Computed values

revTPSS gives Mg3Cd2HgS6 (Cm, monoclinic) a computed widest gap in the density of states around EF of 1.669 eV and a computed energy separation between the highest filled and lowest empty states of 1.669 eV.
HSE06 gives the neutral Po self-interstitial (Po_i) in SrPtPoO6 (P312, trigonal) (27-atom cell) a computed widest gap in the density of states around EF of 1.310 eV and a computed energy separation between the highest filled and lowest empty states of 1.310 eV.
r2SCAN predicts that D022 NbAl3 (I4/mmm) has a lattice parameter a of 3.834 Å and a c-axis length of 8.579 Å. In experiments on it, a = 3.832, c = 8.597 Å (D0_22, polycrystal, about 0.9 at.% Ni dissolved, X-ray diffraction).
HSE06 gives Zr on the La site (ZrLa) in La2Ir3CoSi4 (P-4m2, tetragonal) (1 in 6) a density of states within about 0.4 eV of the Fermi energy of 0.260 states/eV per atom.
HSE06 gives a Sc2HfRu3(101) slab (P4/mmm, tetragonal) (12.1 Å film) a computed VBM–CBM gap of 0.00 eV.
HSE06 gives a MnNi2(001) slab (I41/amd, tetragonal) (5.4 Å film) a computed VBM–CBM gap of 0.00 eV.
HISS gives C substituting for N (next to 6 Ta) in Ta2MoN3 (P-6m2) (1 in 12) a density of states within about 0.4 eV of the Fermi energy of 0.167 states/eV per atom.
r2SCAN gives S on the O site (SO) in Li6CoO4 (P42/nmc, tetragonal) (1 in 16) a total spin moment ms of the cell of 12 Bohr magnetons and a highest spin moment of any atom of 2.486 Bohr magnetons.
HSEsol gives a neutral Mg-site vacancy (VMg) in Ba3CaMg2 (P4/mmm, tetragonal) (24-atom cell) a density of states within about 0.4 eV of the Fermi energy of 1.003 states/eV per atom.
PBEsol predicts that Mo3P (C2, monoclinic) has a density of states within about 0.4 eV of the Fermi energy of 0.686 states/eV per atom.
LDA predicts that Mn on the Ru site (Mn_Ru) in VRu2Ga (Fm-3m, cubic) (1 in 16) has a density of states within about 0.4 eV of the Fermi energy of 0.430 states/eV per atom.
HSE06 predicts that Te substituting for Se (site 3 of 4) in SnGeSe4 (P1) (1 in 24) has a computed widest gap in the density of states around EF of 2.148 eV and a computed energy separation between the highest filled and lowest empty states of 2.148 eV.
HSE06 predicts that a SnSeTe(110) slab (Pnma, orthorhombic) (7.8 Å film) has a work function Φ of 4.90 eV.
HSE06 gives the (100) surface of Cr4Ru (I4/m) (9.6 Å film) a density of states within about 0.2 eV of the Fermi energy of 0.651 states/eV per atom.
HSE06 gives Hf2WGa3 (R-3m, rhombohedral) an elastic stiffness constant C33 of 286.4 GPa, an elastic stiffness constant C44 of 116.0 GPa, a maximum phonon frequency at Γ (simulation cell) of 323.3 cm⁻¹, a VRH Poisson's ratio of 0.249, a longitudinal sound speed in the polycrystalline material of 4.849 km/s and a shear sound speed (polycrystalline) of 2.803 km/s.
HISS predicts that the (11-20) surface of InSnSb (P63mc) (4.2 Å film) (remark: doubtful: it includes the strain energy of another functional's geometry) has a surface energy of 0.36 J/m².
MACE-MPA-0 (machine-learned potential) predicts that a neutral O-site vacancy (VO) in Sr2CuO2ClI (I4mm, tetragonal) (35-atom cell, from the pure elements) has a formation energy of 2.78 eV.
r2SCAN gives NiAgBi2 (P-3m1) a cell volume per atom of 22.6 A^3/atom.
r2SCAN predicts that TaRhNiCu (I-4m2) has a lattice parameter a of 3.815 Å, a c-axis length of 7.286 Å, a mass per unit volume of 12.72 g/cm^3, an average nearest-neighbor distance ⟨dNN⟩ of 2.637 Å and a shortest interatomic distance d_min of 2.637 Å.
r2SCAN gives O on the N site (ON) (next to 6 Ti) in ScTiSnN (P-3m1, trigonal) (1 in 8) a density of states within about 0.4 eV of the Fermi energy of 0.488 states/eV per atom.
HSE06 predicts that a C14 Laves phase TiCr2(10-10) slab (12.5 Å film) (remark: doubtful: it includes the strain energy of another functional's geometry) has a surface energy of 3.16 J/m².
r2SCAN gives LaIrZn (Pnma) a cell volume per atom of 20.7 A^3/atom.
r²SCAN+D3(BJ)-ATM predicts that a K2PtSb2(100) slab (Cmcm, orthorhombic) (13.8 Å film) has an E_vac − E_CBM of 2.37 eV.
rev-vdW-DF2 gives ZrHf2Se6 (P-31m) an enthalpy of formation of -1.35 eV atom⁻¹.